Ru substituting for Ni at the Σ9 (221)[1-10] symmetric tilt grain boundary in CsCl-type NiAl, substituting on the most compressed Ni site, one solute atom per 0.74 nm²
functional: r2SCAN meta-GGA
remark: not checked against measurements
E_seg relative to a substitutional site in bulk NiAl (negative if bound): 0.86 eV